Simulation summary

Formula & Case & Method & Remark & Standard deviation of the initial-state O 1s core-level shift across atoms [eV] & Minimum initial-state O 1s binding energy shift relative to the mean [eV] & Maximum initial-state O 1s binding-energy shift relative to the mean over these atoms [eV] \\
\hline
amorphous In-Ga oxide (In:Ga = 1:2) & 108 O atoms, defect-free, quenched sample 6 & r2SCAN & not checked against measurements; a learned potential made the glass & 0.37 & -0.87 & 0.96 \\
non-crystalline In–Ga–Zn oxide with [In]:[Ga]:[Zn] = 1:3:6 & 84 O atoms, defect-free, quenched sample 5 & r2SCAN & not checked against measurements; a learned potential made the glass & 0.36 & -0.82 & 1.12 \\
non-crystalline In$_{2}$O$_{3}$ & 108 O atoms, defect-free, quenched sample 6 & r2SCAN & not checked against measurements; a learned potential made the glass & 0.36 & -0.95 & 0.74 \\